Simulation summary

InGaZnO₄ (IGZO) (No. 10), Ir dopant on a Ga site, Ga and Zn ordered in rows, charge +1, spin 1/2, about Cs symmetry, nucleus: Ga with 5 O at 1.89 to 2.23 Å, 3.16 Å from the atom with the most spin | HSE06 (remark: the isotropic part lacks core polarization) | isotropic ⁶⁹Ga hyperfine coupling a: -10.7 MHz | axial ⁶⁹Ga hyperfine coupling b (A∥ = a + 2b): 0.33 MHz
diamond cubic silicon (No. 227), B–vacancy pair (V_Si–B_Si), spin magnetic moments of 1 and 2 μB in charge states 0 and -1, respectively | r2SCAN (remark: the spin is unsure; such energies were too low in their lab check) | vertical emission energy if radiative (electron capture at charge 0): 0.08 eV | vertical photoionization energy (electron release from charge -1): 0.39 eV | vertical emission energy if radiative (hole capture at charge -1): 0.38 eV | vertical photoionization energy (hole release from charge 0): 0.70 eV
amorphous SrTiO3, reaction Ti-O + H2O → Ti-OH + H-O of one molecule with one Ti-O bond, at one 1.83 Å bond picked as typical, with the attacked Ti bonded to 5 O, and the leaving O to 2 Ti and 2 Sr at angles of 90°, 94° and 129° to the bond | PBE0-D3(BJ) on r2SCAN+rVV10 geometries (remark: a learned potential made the glass) | calculated gap of the cell at Γ (before the molecule comes): 5.65 eV | calculated gap of the cell at Γ (with the molecule beside it, before it reacts): 5.61 eV
La-Nb co-doped m-ZrO₂ (P21/c), 3.12 cat% La and 3.12 cat% Nb, relaxed lattice parameters and positions (zero stress), one Zr₃₀LaNbO₆₄ SQS, no configurational averaging | r2SCAN+rVV10 (remark: not checked against measurements) | Hill bulk modulus: 158 GPa | Hill shear modulus: 91 GPa
β-Ga2O3 (C2/m) with Sn on 2.5% of the Ga sites (9.5×10²⁰ cm⁻³), periodic array of neutral dopants, site beside 6 O, at the undoped r2SCAN lattice, no spin-orbit coupling | r2SCAN (remark: not checked against measurements) | band velocity relative to the undoped band's (corrected for the array's band folding, at the Fermi surface): 1 | spectral weight kept by the unfolded band (at the Fermi surface): 97 % | share of the band on Sn (at the Fermi surface): 4.2 % | share of the band on the replaced atom before doping (at the Fermi surface): 1.3 %
planar-constrained hexagonal h-Al₀.₈₃Sc₀.₁₇N with 12.5% of the cations replaced by Gd, relaxed lattice parameters and positions (zero stress), one Al₃₄Sc₈Gd₆N₄₈ SQS, no configurational averaging | HSE06 on r2SCAN+rVV10 geometries (remark: not checked against measurements) | energy relative to the wurtzite phase: 160.5 meV per formula unit
the reaction C2* → 2 C* on Co/Si-terminated CoSi(100) precovered with 15.4 Si per nm², 1.17 nm² cell | harmonic transition-state theory on optB88-vdW//rev-vdW-DF2 (remark: the same calculation in rev-vdW-DF2 missed its lab check on clean surfaces' barriers; the surface itself rearranges; the layer rearranges into a higher form than its reference, and a lower one may exist) | log10 of the forward rate constant in s⁻¹ (200 °C): 1.5 | log10 of the forward rate constant in s⁻¹ (300 °C): 3.5 | log10 of the forward rate constant in s⁻¹ (400 °C): 5.0 | log10 of the backward rate constant in s⁻¹ (300 °C, per site at unit coverages): -3.1
the reaction CNH2* → NH2* + C* on Al/Sc-terminated Al3Sc(111) | RPBE//rev-vdW-DF2 (remark: not checked against measurements; an adsorbed atom has sunk below the surface) | reaction energy (each species adsorbed separately): -1.03 eV
Cu₂O(100) with 5.6×10¹⁴ cm⁻² bridging OH (copper native oxide model), tricarbonyl(trimethylenemethane)ruthenium adsorbed on a full inhibitor layer of acetic acid (bound by AcOH + OH* → C2H3O2* + H2O; 5.6 per nm²), 1.43 nm² periodic slab, gas held at 10 Pa | transition-state theory on r2SCAN+rVV10 (remark: not checked against measurements; with estimated vibrations) | log10 of the equilibrium fractional coverage by the intact molecule, ignoring reactions (250 °C): -10.0
stacking fault on (1 1 0) with displacement vector 1/4[1 -1 1] in C11b WSi2 | PBEsol with spin–orbit coupling + Landauer transport (remark: the same calculation in r2SCAN missed its lab check on pure metals' clean boundaries; sensitive to the cell, as the crystal has few channels) | specific resistance: 21.9 fΩ m² | mean electron reflection probability: 74.4 % | Landauer conductance per area: 0.03393 ×10¹⁵ S/m²
Al-substituted Pbca ZrO₂ (antipolar orthorhombic), Al/(all cations) = 6.25%, compensating O vacancy site fraction = 1.56%, in-plane lattice fixed to the polar phase's (001) plane at +3% biaxial strain, most stable orientation of this phase, one Zr₃₀Al₂O₆₃ special quasirandom structure | r2SCAN+rVV10 (remark: not checked against measurements) | energy relative to the monoclinic film: 91.6 meV per formula unit
wurtzite ZnO with Mg on 66.7% of the cation sites, (0001) film at -2% biaxial strain, one quasi-random Mg32Zn16O48 cell, lowest unconstrained path found for polarization reversal in 48 formula units | HSE06 on r2SCAN+rVV10 geometries (remark: not checked against measurements) | switching barrier: 60.2 meV per formula unit
fcc gold, diffusion of Au-site Pt via Au vacancies, path: the lowest for long-range travel | RPBE | migration barrier: 1.01 eV
hydroxylated hexagonal La₂O₃(0001) slab with a surface OH concentration of 10.0 nm⁻², butanethiol adsorbed, slab cell with a surface area of 1.20 nm² | r2SCAN+rVV10 (remark: includes a rearrangement of the surface; the slab has a lower form; the surface has many forms, and lower ones may exist) | change in the cell's dipole moment on adsorption (positive if its positive end points outward): -0.20 e Å | zero-point correction to the adsorption energy: 0.02 eV | harmonic entropy of adsorption (250 °C, 1 bar): -181 J/(mol K)
gas-phase reaction YCp2Me → YCp2 + Me | r2SCAN-D4//PBE0-D3(BJ) (remark: not checked against measurements) | bond dissociation enthalpy at 298 K: 267.1 kJ/mol
GeFBr₂⁺ formation from gas-phase GeFBr₃ (e⁻ + GeFBr₃ → GeFBr₂⁺ + Br + 2e⁻) | r2SCAN-D4//ωB97X-D3(BJ) (remark: not checked against measurements) | thermochemical threshold energy at 0 K: 11.76 eV
La-doped wurtzite GaN with La on 8.33% of cation sites, (0001) film, biaxial strain ε = 0%, one quasi-random cation arrangement in a Ga₄₄La₄N₄₈ cell | r2SCAN+rVV10 | mean Bader charge of Ga: 1.65 e | mean Bader charge of La: 1.85 e | mean Bader charge of N: -1.66 e
MoO(NH)Cl₃(ads) on β-Mo₂N(001) (Mo/N-term.) | rev-vdW-DF2 | shortest bond from adsorbate Mo to surface Mo: 2.77 Å | shortest bond from adsorbate Cl to surface Mo: 2.42 Å | shortest bond from adsorbate N to surface Mo: 1.95 Å | shortest bond from adsorbate O to surface Mo: 1.98 Å | longest Mo-Cl bond length within the adsorbate: 2.62 Å | Mo-N bond length within the adsorbate: 1.92 Å
gaseous Rh(CO)(N2)⁺, triplet, cation of: carbonyl(dinitrogen)rhodium | PBE0-D3(BJ)//ωB97X-D3(BJ) (remark: the singlet is spin-contaminated, so the true gap may differ much) | electronic energy of the singlet relative to the triplet: 0.19 eV
initially clean rutile TiO₂(110) with 3.5 adsorbed HCl molecules per nm², A = 1.15 nm² per surface cell | rev-vdW-DF2//r2SCAN+rVV10 (remark: a rebuilt layer, which a real surface needn't reach; sensitive to the slab's thickness) | shift of the vacuum level from the unmodified surface (against the potential deep in the slab): 0.42 eV
O_i in a-In-Ga-Zn-O (In:Ga:Zn = 2:3:1), at a site where it rests at charge 0 as a peroxide ion, with O bonded to Ga at 2.11 Å, In at 2.20 Å, In at 2.54 Å, and O bonded to Ga at 2.16 Å, In at 2.17 Å, In at 2.48 Å, Fermi level at the conduction band minimum, against ½O2 | HSE06 (relaxed in HSE06) (remark: a learned potential made the glass; not checked against measurements, and a related check on crystals missed; one site in one model; includes a lasting rearrangement of the glass; a lower form of another sort isn't counted) | formation energy (charge -1): 0.15 eV
gaseous SeMe(NHMe), name: methyl(methylamido)selenium | ωB97X-D3(BJ) | Hirshfeld charge on the Se atom: 0.07 e | Hirshfeld charge on the methyl ligand: -0.02 e | Hirshfeld charge on the methylamido ligand: -0.06 e
Y-doped wurtzite GaN with Y on 8.33% of cation sites, relaxed lattice parameters and positions (zero stress), one Ga₄₄Y₄N₄₈ SQS, no configurational averaging | PBEsol (remark: not checked against measurements) | static permittivity perpendicular to c (at fixed strain): 10.69 | static permittivity along c (at fixed strain): 12.26
CH₃ adsorbed on the Si-terminated HfSi(210) surface (b < c < a) | r2SCAN+rVV10//rev-vdW-DF2 (remark: the same calculation in rev-vdW-DF2 missed its lab check on binding energies) | harmonic free energy of adsorption at 10 Pa (200 °C): -0.58 eV | harmonic free energy of adsorption at 10 Pa (300 °C): -0.33 eV | harmonic free energy of adsorption at 10 Pa (400 °C): -0.08 eV
Al on B's site beside a vacancy of N in free-standing monolayer h-BN | HSE06 (remark: the conduction band edge is a weakly bound state; such values missed their lab check) | transition level below conduction band (+1/0): 3.96 eV | transition level below conduction band (0/-1): 1.31 eV
SiHBr3 adsorbed on Si/Ti-terminated C54-TiSi2(131) (axes a < b < c) | detailed balance with unit sticking on rev-vdW-DF2 (remark: this method missed its lab check on binding energies; some starts fell apart, so it may be short-lived) | log10 of the desorption rate constant in s⁻¹ (200 °C): 3.9 | log10 of the desorption rate constant in s⁻¹ (300 °C): 6.0 | log10 of the desorption rate constant in s⁻¹ (400 °C): 7.5
amorphous HfO₂ with 6.7 OH/nm², reaction O-H* + SnCl4 → O-SnCl3* + HCl, slab cell with a surface area of 1.19 nm² | optB88-vdW//r2SCAN+rVV10 (remark: r2SCAN+rVV10 missed its lab check on barriers; a lower path may exist; one patch of a glass that a learned potential made; the saddle may be that of another motion) | activation barrier (from the adsorbed state): 1.36 eV | transition-state energy (relative to the separated reactants): -0.60 eV
the gas-phase reaction Te(OEt)2 + NH3 → Te(NH2)(OEt) + EtOH | ωB97M(2)//PBE0-D3(BJ) (remark: not checked against measurements; the barrier from the reactants' complex may be much higher) | activation enthalpy at 298 K (one step, from separated reactants): 78.7 kJ/mol
F_i in a-In-Ga-Zn-O (In:Ga:Zn = 3:1:2), site occupied as fluoride at defect charge -1, F bound 2.06 Å from Zn and 2.11 Å from In, electron chemical potential at the CBM, ½F₂ reference state | r2SCAN (remark: a learned potential made the glass; not checked against measurements; one site in one model; includes a lasting rearrangement of the glass) | formation energy (charge -1): -2.62 eV
gaseous Pt(SiH2Cl)Cl3(CO)2 | ωB97X-D3(BJ) | dipole moment: 2.43 D
4H-silicon carbide, Ni dopant on a Si site, 4H polytype, charge 0, spin 1, on the hexagonal site of Si, about Cs symmetry, nucleus: C with 3 Si at 1.86 Å and 1 Ni at 1.97 Å, 1.97 Å from the atom with the most spin | r2SCAN on HSE06 geometries (remark: in a test radical the isotropic part was over 25% off the all-electron value) | isotropic ¹³C hyperfine coupling a: 34.8 MHz | axial ¹³C hyperfine coupling b (A∥ = a + 2b): 10.6 MHz
free-standing α-Al₂O₃(101̄0) slab (corundum, R3̄c) with 12 cation layers, orientation given for a 4.8 × 4.8 × 13.0 Å bulk cell, each surface carrying 9 adsorbed H₂O per 62 Å² | r2SCAN+rVV10 (remark: not checked against measurements) | surface stress along the cell's 4.75 Å edge (positive if tensile): -0.67 N/m | surface stress perpendicular to the cell's 4.75 Å edge (positive if tensile): -3.41 N/m | magnitude of the shear surface stress along the cell's 4.75 Å edge: 0.05 N/m